First-principles data

## lanthanum lutetium aluminum oxide (LaLuAl2O6) [I-42m]
PBE results
volume: 10.5 Å³ per atom

## B7N6P [I-4m2]
GFN1-xTB (tight binding) results
volume: 6.7 Å³ per atom